DFT results

## As16Cd3In8OsSn4 [I-4m2]
r2SCAN+rVV10 results
density: 5.84 g/cm³
energy above competing phases: 86 meV/atom
cohesive energy: 3.21 eV/atom
states at Fermi level: 0.13 per eV per atom

## In4GeS4 [Pa-3]
r2SCAN results
density: 4.71 g/cm³
energy above competing phases: -16 meV/atom
cohesive energy: 3.45 eV/atom

## As2OZr6 [C2/m]
PBEsol results
density: 7.32 g/cm³
energy above competing phases: 26 meV/atom
states at Fermi level: 0.59 per eV per atom

## Hg16Cd15MoO16Se16 [P1]
r2SCAN results
density: 7.79 g/cm³
energy above competing phases: 185 meV/atom
cohesive energy: 2.43 eV/atom
states at Fermi level: 0.04 per eV per atom

## orthoferrite TbFeO3
HSE06 results
density: 7.73 g/cm³
energy above competing phases: 2 meV/atom
experiment: density 7.66 g/cm³ (orthorhombic perovskite)

## ScCu3Al2 [P63/mmc]
r2SCAN results
density: 5.53 g/cm³
energy above competing phases: 36 meV/atom
cohesive energy: 4.18 eV/atom
states at Fermi level: 0.26 per eV per atom

## GeCl2F2 [C2/c]
r2SCAN+rVV10 results
density: 2.74 g/cm³
energy above competing phases: 22 meV/atom
cohesive energy: 3.54 eV/atom

## CuLuPd2 [Pnma]
r2SCAN results
density: 11.20 g/cm³
energy above competing phases: 106 meV/atom
cohesive energy: 4.75 eV/atom
states at Fermi level: 0.32 per eV per atom

## O7ScSi2Y [C2]
r2SCAN results
density: 3.75 g/cm³
energy above competing phases: -1 meV/atom
cohesive energy: 6.87 eV/atom

## chromium aluminum carbide MAX phase [P63/mmc]
r2SCAN results
density: 5.27 g/cm³
energy above competing phases: -7 meV/atom
cohesive energy: 4.68 eV/atom
states at Fermi level: 0.43 per eV per atom
experiment: density 5.23 g/cm³ (theoretical (full) density)

## Cu16Mg7O32Ti [C2]
r2SCAN+U results
density: 4.63 g/cm³
energy above competing phases: 122 meV/atom

## copper diselenide (CuSe2) [Pa-3]
r2SCAN results
density: 6.38 g/cm³
energy above competing phases: 9 meV/atom
cohesive energy: 3.11 eV/atom
states at Fermi level: 0.57 per eV per atom

## BBaF2GaO3 [P63/m]
r2SCAN results
density: 5.07 g/cm³
energy above competing phases: -21 meV/atom
cohesive energy: 5.69 eV/atom

## CdSTe4Zn4 [Imm2]
r2SCAN+rVV10 results
density: 5.56 g/cm³
energy above competing phases: 28 meV/atom
cohesive energy: 2.71 eV/atom

## SeSn2Te2 [R-3m]
LDA results
density: 6.81 g/cm³
energy above competing phases: 24 meV/atom
states at Fermi level: 0.36 per eV per atom

## Pd3Se [Cmcm]
r2SCAN+rVV10 results
density: 10.16 g/cm³
energy above competing phases: 24 meV/atom
cohesive energy: 4.20 eV/atom
states at Fermi level: 0.26 per eV per atom